When the initial uptake of bis(ethylcyclopentadienyl)ruthenium after the inhibitor acetylacetone (enol) (100 Pa; a full layer wherever it stays) on Cu(111) (bare) versus SiOCH, represented by methylated amorphous SiO2 with 2.8 Si–CH3 and 1.4 OH per nm² (precursor at 10 Pa) is calculated with transition-state theory on r2SCAN+rVV10 (no better than guessing on published processes) (remark: this method missed its lab check on sticking probabilities; first steps on ideal surfaces, not a film's selectivity; one patch of a glass that a learned potential made; the limits are for a further step that takes 1 s or no time; the slab may have a lower form; this approach missed its lab check on selectivity; uptake on Cu(111) may be too high; uptake on SiOCH may be too high), the lower limit of the common logarithm of the Cu(111)-to-SiOCH uptake-rate ratio at 150 °C is 3.9 and the upper limit of log10(R_Cu(111)/R_SiOCH) for uptake at 150 °C is 7.9.